Simulation summary

At the vdW-DF level, ordered Hf0.25Zr0.75S2 in P-4m2, no. 115 shows a mean electron effective mass of 0.23 m_e.
At the GGA-PBEsol level, CdZn2S2Se in P3m1, no. 156 ((0001) plane strained biaxially by +2.4%) shows a mean electron effective mass of 0.11 m_e.
At the GGA-PBEsol level, Ga2AlN3 in Cm (+1.5% biaxial strain in the (001) plane, other dimensions held) shows a mean electron effective mass of 0.20 m_e.
At the rev-vdW-DF2 level, ordered GeS0.25Se0.75 in Pmc21, no. 26 (uniaxial [100] strain of -3%, laterally clamped) shows a mean electron effective mass of 0.21 m_e.
At the PBE+D3(BJ) level, WSSe in P-6m2, no. 187 ((0001) plane strained biaxially by +2%) shows a mean electron effective mass of 0.41 m_e.
According to GGA-PBE, BiIn2GaSe6 in R3, no. 146 has a mean electron effective mass of 0.24 m_e.
At the GGA-PBE level, ordered Mg0.5Zn0.5WO4 in P2, no. 3 shows a mean electron effective mass of 1.67 m_e.
At the DFT-LDA level, Ba2ZrSnO6 in P4/mmm shows a mean electron effective mass of 0.31 m_e.
According to DFT-LDA, ordered Hg0.25Zn0.75Te in Amm2, no. 38 (uniaxial [010] strain of -3%, laterally clamped) has a mean electron effective mass of 0.07 m_e.
According to GLLB-SC, Hf2SiN4 in Cc, no. 9 has a mean electron effective mass of 1.30 m_e.
At the PBE+D4 level, Sb2SSeI2 in Pmn21, no. 31 (uniaxial strain ε = -1.2% along [010]) shows a mean electron effective mass of 0.32 m_e.
At the r²SCAN level, BaScBO3F2 in P-62c, no. 190 shows a mean electron effective mass of 2.04 m_e.
According to GGA-PBEsol, ordered HfSnS3.5Se0.5 in Cm, no. 8 (remark: doubtful: the gap is so narrow that the bands may be inverted) has a mean electron effective mass of 0.42 m_e.
At the r²SCAN level, TiSO5 in Pnma (+1.6% biaxial strain in the (001) plane, other dimensions held) (remark: doubtful) shows a mean electron effective mass of 1.17 m_e.
At the r2SCAN+rVV10 level, GeSiO4 in C2221 shows a mean electron effective mass of 0.59 m_e.
According to DFT-LDA, ordered K3Ta0.5Nb0.5O8 in C2, no. 5 (remark: doubtful) has a mean electron effective mass of 3.03 m_e.
According to GGA-PBEsol, lutetium niobate (LuNbO4) in I41/amd, no. 141 has a mean electron effective mass of 1.00 m_e.
At the GGA-PBEsol level, ordered Mg0.25Zn0.75O in R3m, no. 160 (uniaxial strain ε = -3% along [1-100]) (remark: doubtful: the differences between the cells may be largely numerical noise or rounding) shows a mean electron effective mass of 0.19 m_e.
At the GGA-PBE level, CdHg2Zn2S5 in Imm2 shows a mean electron effective mass of 0.08 m_e.
At the DFT-LDA level, Zn2SO4 in P2/c, no. 13 ((001) plane strained biaxially by -0.75%) shows a mean electron effective mass of 0.39 m_e.
According to GLLB-SC, ordered Sn0.5Ge0.5S in Pmn21, no. 31 (remark: doubtful) has a mean electron effective mass of 0.27 m_e.
At the optB88-vdW level, ordered Hf0.5Zr0.5O2 in I41/a, no. 88 (uniaxial strain ε = +0.8% along [001]) shows a mean electron effective mass of 0.87 m_e.
According to GGA-PBE, Cd3In2SiO8 in Cm, no. 8 ((100) plane strained biaxially by -1%) has a mean electron effective mass of 0.17 m_e.
According to r²SCAN, lanthanum yttrium oxide (LaYO3) in R-3c, no. 167 (remark: doubtful) has a mean electron effective mass of 4.40 m_e.
At the r²SCAN level, ordered Sn0.25Ge0.25Si0.5O2 in Pmmm, no. 47 ((001) plane strained biaxially by +3%) shows a mean electron effective mass of 0.28 m_e.
According to GGA-PBEsol, Lu2NAs in P3m1, no. 156 has a mean electron effective mass of 0.25 m_e.
According to GGA-PBE, LiMg6GaO8 in P4/mmm, no. 123 (uniaxial strain ε = +2% along [110]) has a mean electron effective mass of 0.42 m_e.
At the r²SCAN level, anatase-type tin dioxide (-4.5% biaxial strain in (100), no Poisson relaxation) shows a mean electron effective mass of 0.28 m_e. Measurements on unstrained SnO2 (P42/mnm) find an electron mass of 0.3 m_e (density-of-states).
According to GGA-PBE, AlB5P6 in Cm, no. 8 has a mean electron effective mass of 0.32 m_e.
According to PBE+D3(BJ), Hg6Si2O7 in C2/m (+1.6% uniaxial strain along [100], other dimensions held) has a mean electron effective mass of 1.88 m_e.
According to GGA-PBE, RuAsP in Pmn21, no. 31 has a mean electron effective mass of 0.76 m_e.
According to PBEsol+D3, InGa2Al3P6 in Cm, no. 8 (remark: doubtful) has a mean electron effective mass of 0.32 m_e.